1. amorphous In-Ga-Zn-O (In:Ga:Zn = 3:2:1), O atom (neighbours Ga at 1.82 Å (which has 4 O), In at 2.11 Å (5 O), In at 2.12 Å (6 O); 2.75 Å from the defect) at an O vacancy (charge +2; the missing O was bonded to 1 In and 2 Ga; nearest metals In at 2.2 Å, Ga at 2.4 Å, Ga at 3.2 Å, In at 3.7 Å and Ga at 3.8 Å): DFT-r2SCAN (remark: such values missed their lab check; a learned potential made the glass; the sign means little, as η is near 1) quadrupole coupling C_Q of ¹⁷O -3.42 MHz, field-gradient asymmetry η 0.94
2. amorphous In-Ga-Zn-O (In:Ga:Zn = 1:1:4), O atom (bonded to 2 In and 2 Zn; 3.10 Å from the defect) at an O vacancy (charge 0; the missing O was bonded to 1 Ga and 2 Zn; nearest metals Ga at 1.5 Å, Zn at 1.7 Å, Zn at 2.2 Å, Zn at 3.1 Å and Zn at 3.2 Å): LAK on r2SCAN geometries (remark: such values missed their lab check; a learned potential made the glass) quadrupole coupling C_Q of ¹⁷O 1.72 MHz